K2Co(HPO3)2·2H2O (space group C2/m), (100) surface, ending in H over K, from the bulk band edges; r²SCAN+U; ionisation energy: 4.91 eV
MgRhF₆ (0001) (space group R3̄), terminated by 3 F, with Rh beneath, from the bulk band edges; hybrid DFT (HSE06); ionisation energy: 10.37 eV
wurtzite-derived zinc silicon nitride (010), N-terminated, with ZnSi beneath, from the bulk band edges; DFT (r2SCAN); ionisation energy: 6.54 eV
MnHfSb2O8 (space group Cmmm), (130) surface, ending in half a plane of Sb over 2 O, from the bulk band edges; r²SCAN+U; ionisation energy: 5.46 eV
Bi₃O₅ (010) (space group P1̄), Bi-terminated, with Bi, O and 2 O beneath, from the bulk band edges; hybrid DFT (HSE06); ionisation energy: 4.80 eV
BaSnS₃ (112) (space group Pnma), terminated by a half-occupied layer of S, with a half-occupied layer of S and 2 S beneath, from the bulk band edges; hybrid DFT (HSE06); ionisation energy: 6.14 eV
Sr₃Cu₂Sc₂O₅S₂ (103) (space group I4/mmm), terminated by a half-occupied layer of Sr, with S beneath, from the bulk band edges; DFT (r2SCAN); ionisation energy: 3.56 eV
α-silicon nitride (0001) (space group P31c), terminated by 3 N, with 3 Si beneath, from the bulk band edges; DFT (r2SCAN); ionisation energy: 7.17 eV
Ca₃SiN₃F (021) (space group C2/c), terminated by a half-occupied layer of Ca₂N₂, with Ca beneath, from the bulk band edges; hybrid DFT (HSE06); ionisation energy: 3.45 eV
Mg3PdO2(BO3)2 (space group C2/m), (111) surface, ending in O over half a plane of Mg2B2, 2 O, O and MgPd, from the bulk band edges; hybrid DFT (HSE06); ionisation energy: 7.82 eV
double perovskite Sr₂NdSbO₆ (001), terminated by 2 O, with NdSb beneath, from the bulk band edges; DFT (r2SCAN) (remark: 4f levels left out); ionisation energy: 5.65 eV
C₂₀H₃₂CdN₄O₆S₂ (101) (space group P1̄), terminated by O (out of OH₂S), with H, H (out of CH₃), CH₂ (out of CH₃), H₂S (out of OH₂S) and N beneath, from the bulk band edges; r²SCAN+rVV10; ionisation energy: 6.21 eV
MgZnS₂ (112) (space group P4̄m2), MgZnS₂-terminated, with MgZnS₂ beneath, from the bulk band edges; hybrid DFT (HSE06); ionisation energy: 6.99 eV
Ba₄HfO₆ (011̄2) (space group R3̄c), O-terminated, with 2 Ba, O, O, Ba and O beneath, from the bulk band edges; hybrid DFT (HSE06); ionisation energy: 3.44 eV
CsVF4 (space group P2/c), (010) surface, ending in Cs over Cs and 4 F, from the bulk band edges; r²SCAN+U; ionisation energy: 3.47 eV
TbFe3(BO3)4 (space group R32), (01-12) surface, ending in O over TbBO (out of TbFeB2O2) and O, from the bulk band edges; r²SCAN+U (remark: 4f levels left out); ionisation energy: 7.00 eV
Mg₃CdTe₄ (110) (space group P4̄3m), Mg₂Te₂-terminated, with MgCdTe₂ beneath, from the bulk band edges; hybrid DFT (HSE06); ionisation energy: 6.19 eV
C₃H₁₂Li₂N₆O₇S (100) (space group C2/c), H-terminated, with HON beneath, from the bulk band edges; hybrid DFT (HSE06); ionisation energy: 6.89 eV
HZO (HfZrO₄) (space group I4₁md), (101) face, terminated by 2 O, with 2 O and HfZr₃ beneath, from the bulk band edges; hybrid DFT (HSE06); ionisation energy: 8.19 eV
Cu₂Ti₃O₈ (110) (space group C2/m), O-terminated, with O and Cu beneath, from the bulk band edges; hybrid DFT (HSE06); ionisation energy: 8.36 eV
CsAgBr2 (space group Cmcm), (010) surface, ending in Br over Cs, from the bulk band edges; r²SCAN+rVV10; ionisation energy: 4.90 eV
palmierite-type barium phosphate (0001), Ba-terminated, with 3 O beneath, from the bulk band edges; hybrid DFT (HSE06); ionisation energy: 5.25 eV
KLaFe(CN)6 (space group P-31c), (10-10) surface, ending in 2 N over KLaN2, from the bulk band edges; hybrid DFT (HSE06); ionisation energy: 6.44 eV
NbSbF₁₀ (014̄) (space group P1̄), terminated by 4 F (out of 7 F), with 3 F (out of 7 F) and Nb₂Sb₂F₆ beneath, from the bulk band edges; r²SCAN+rVV10; ionisation energy: 10.93 eV
NdP₅ (010) (space group P2₁/m), P-terminated, with P, P and P beneath, from the bulk band edges; DFT (r2SCAN) (remark: 4f levels left out); ionisation energy: 5.16 eV
LaCuTeS (010) (space group P2₁/c), S-terminated, with Cu beneath, from the bulk band edges; hybrid DFT (HSE06); ionisation energy: 5.52 eV
barium molybdate (BaMoO₄) (space group C2/m), (001) face, terminated by O (out of BaO₃), with O beneath, from the bulk band edges; DFT (r2SCAN); ionisation energy: 7.85 eV
MgNiO2 (space group I41/amd), (101) surface, ending in MgO over NiO, from the bulk band edges; r²SCAN+U; ionisation energy: 5.08 eV
BaBi₂B₄O₁₀ (102̄) (space group P2₁/c), O-terminated, with B beneath, from the bulk band edges; DFT (r2SCAN); ionisation energy: 5.71 eV
Cs₄PbO₃ (100) (space group P2₁), Cs-terminated, with Cs and O beneath, from the bulk band edges; r²SCAN+rVV10; ionisation energy: 1.83 eV
C₄H₁₄Br₄N₂Pb (001) (space group P1̄), terminated by 2 H, with 2 H and N beneath, from the bulk band edges; r²SCAN+rVV10; ionisation energy: 5.30 eV
Ag₂CuFeF₇ (001) (space group C2/c), terminated by a half-occupied layer of F, with F and F beneath, from the bulk band edges; hybrid DFT (HSE06); ionisation energy: 7.88 eV